First-principles data

Compound, Symmetry, Theory, R2SCAN gap with the coupling [eV]
Ca2Pd(PO4)2, "C2/m, #12", r2SCAN with spin–orbit coupling, 1.98
RbKSeS, "P3m1, #156", r2SCAN with spin–orbit coupling, 1.26
köttigite (Zn3(AsO4)2·8H2O), -, r2SCAN with spin–orbit coupling, 4.03
Li4Ca3Si2N6, "C2/m, #12", r2SCAN with spin–orbit coupling, 2.77
Rb2TeF6, I4/m, r2SCAN with spin–orbit coupling, 4.32
C17H18O3, P-1, r2SCAN with spin–orbit coupling, 2.56
Ba2Re6S11, "R-3c, #167", r2SCAN with spin–orbit coupling, 1.46
LiTlCeBr6, P-31c, r2SCAN with spin–orbit coupling, 0.64
LiZn(CO3)(OH), "Pmn2_1, #31", r2SCAN with spin–orbit coupling, 4.51
Rb2SrZn2S4, "C2/m, #12", r2SCAN with spin–orbit coupling, 2.71
NaSr3TaS6, "R-3c, #167", r2SCAN with spin–orbit coupling, 1.49
CsGaCl3, P-1, r2SCAN with spin–orbit coupling, 4.34
Fr2NiSe2, "Immm, #71", r2SCAN with spin–orbit coupling, 0.72
FrAlO2, Fd-3m, r2SCAN with spin–orbit coupling, 4.91
C4H16N10O6S, "P-1, #2", r2SCAN with spin–orbit coupling, 4.25
C14H12Br4, P-1, r2SCAN with spin–orbit coupling, 2.52
Li8N2Se, "I4_1md, #109", r2SCAN with spin–orbit coupling, 2.54
CuInHfTe3, Cmcm, r2SCAN with spin–orbit coupling, 0.00
BaZrGe2O7, "C2, #5", r2SCAN with spin–orbit coupling, 4.50
Ba3GeO5, P4/ncc, r2SCAN with spin–orbit coupling, 3.76
Cs2Ag2ThS4, "C2/m, #12", r2SCAN with spin–orbit coupling, 1.85
K2Na2HgP2, R-3m, r2SCAN with spin–orbit coupling, 1.31
Ca4SeS3, P4/mmm, r2SCAN with spin–orbit coupling, 2.59
CsAsPo2, "R-3m, #166", r2SCAN with spin–orbit coupling, 0.00